Calculated properties

1. triclinic Y₄(Te₄O₁₀)(SO₄)₄ (P1̄, triclinic): r²SCAN conduction-band effective mass 1.30 m0
2. Zr5Rh (C2/m): r²SCAN (remark: metallic, and in good metals electrons carry most of the heat) B/G ratio 2.41, longitudinal wave velocity 4.67 km s⁻¹, transverse wave speed c_T 2.41 km s⁻¹, mean sound velocity v_m 2.70 km s⁻¹, Debye temperature (Θ_D) 291 K, κ_ph,min 0.69 W/m-K
3. tetragonal Sc₂CoNi (P4/mmm, tetragonal): r²SCAN cell volume per atom 16 Å³/atom
4. C40H28MnN2O6 (P-1): r2SCAN+rVV10 computed energy band gap 0.7 eV